HSE06 on r²SCAN geometries predicts that a Zn atom (bonded to 4 O; 3.66 Å from the defect) (the higher in coupling of 2 such) at interstitial H (charge -1; as H on metal; nearest metals Ga at 1.6 Å, Ga at 2.1 Å, Zn at 3.3 Å, In at 3.3 Å and Ga at 3.3 Å) in non-crystalline InGaZnO4 (remark: such values missed their lab check; a learned potential made the glass; usually not the lowest form at this charge) has a C_Q (e²qQ/h) of ⁶⁷Zn of 26.1 MHz.